Computed values

Formula & Theory & Remark & Allen-Feldman thermal conductivity (100 K) [W/(m K)] & Allen-Feldman thermal conductivity (150 K) [W/(m K)] & Allen-Feldman thermal conductivity (200 K) [W/(m K)] & Allen-Feldman thermal conductivity (250 K) [W/(m K)] & Allen-Feldman thermal conductivity (400 K) [W/(m K)] & Allen-Feldman thermal conductivity (500 K) [W/(m K)] \\
\hline
amorphous CH (atomic ratio C:H = 58:42, mass density 1.526 g cm⁻³) & r²SCAN+rVV10 & a learned potential made the glass; this method failed its lab check; its conductivities tend to be low & 0.318 & 0.464 & 0.588 & 0.691 & 0.911 & 1.00 \\